First-principles data

wurtzite GaN in P63mc, Fe on Ga's site next to In on Ga's site, charge +1, spin 2, about Cs symmetry, nucleus: In with 4 N at 2.09 to 2.16 Å, part of the defect, 3.2 Å from the atom with the most spin
functional: r2SCAN on HSE06 geometries
e²Qq/h of ¹¹⁵In: 133 MHz
integrated spin magnetization in the atom's Voronoi volume: 0.005 electrons

bixbyite In2O3 in Ia-3, Ti on In's site next to interstitial O, charge +2, spin 1/2, on the In site with 6 O at a mean 2.19 Å, about C1 symmetry, nucleus: In with 6 O at 2.08 to 2.29 Å, 3.21 Å from the atom with the most spin
functional: DD-PBE0 on HSE06 geometries
e²Qq/h of ¹¹⁵In: 177 MHz
integrated spin magnetization in the atom's Voronoi volume: -0.001 electrons

monoclinic indium gallium zinc oxide in P2/m, #10, N-vacancy pair (N_O–V_In), Ga and Zn ordered in rows, charge +1, spin 1/2, on the In site with 6 O at a mean 2.19 Å and the O site with 1 Ga and 3 In at a mean 2.15 Å, about C1 symmetry, nucleus: In with 6 O at 2.13 to 2.42 Å, 2.84 Å from the atom with the most spin
functional: PBEsol on HSE06 geometries
e²Qq/h of ¹¹⁵In: 196 MHz
integrated spin magnetization in the atom's Voronoi volume: 0.004 electrons